r2SCAN+rVV10 run on CF4/graphene (freestanding), molecular adsorption, coverage 0.77 nm⁻² finished: minimum nonbonded F(ads)···C(surf) distance = 3.28 angstrom, largest change in C–F bond distance upon adsorption = 0.000 angstrom
r2SCAN+rVV10 run on SF6 on amorphous SiO2 with 4.1 Si-CH3 groups/nm², molecular adsorption, coverage 0.69 nm⁻² (remark: one small patch, and a learned potential made the glass) finished: minimum nonbonded F(ads)···C(surf) distance = 3.00 angstrom, largest change in S–F bond distance upon adsorption = -0.008 angstrom